Simulation summary

TiO2(B) (No. 12)
functional: r²SCAN
shortest Ti–neighbor distance in the first coordination shell: 1.770 Å
longest center-to-vertex distance in the Ti coordination polyhedron: 2.130 Å